Simulation summary

crystal & symmetry & method & computed direct band gap [eV] \\
\hline
CdAsP & I212121 & HSE06 & 1.77 \\